crystal	system	method	remark	d33,f along the film normal [pm/V]
Al-doped polar orthorhombic ZrO2 (Pca2₁) with Al on 6.25% of cation sites and charge-compensating vacancies on 1.56% of O sites	(111) film at -1% biaxial strain, one quasi-random Zr30Al2O63 cell, single domain, axis 1 the long one and 3 along the polarization as counted from fluorite	LDA	not checked against measurements; functionals disagree widely	-17.76
wurtzite Al0.67Sc0.33N with Ga on 8.33% of the cation sites	(0001) film at +2% biaxial strain, one quasi-random Al28Sc16Ga4N48 cell, single domain	LDA	the same calculation in r2SCAN+rVV10 missed its lab check	25.16